DFT results

1. amorphous InGaZnO4 (cooled at 270 K/ps), O atom (bonded to 1 In, 1 Ga and 2 Zn at 1.88 to 2.39 Å), defect-free, quenched sample 5: HSE06 on r2SCAN geometries (remark: such values missed their lab check; a learned potential made the glass) ¹⁷O NMR quadrupolar coupling parameter C_Q -1.15 MHz